Calculated properties

r2SCAN+U (U by linear response) predicts that Ba2Fe2O5 (I-42m) (element: Fe) has an Eg (r2SCAN+U, own U, V = 0) of 2.02 eV.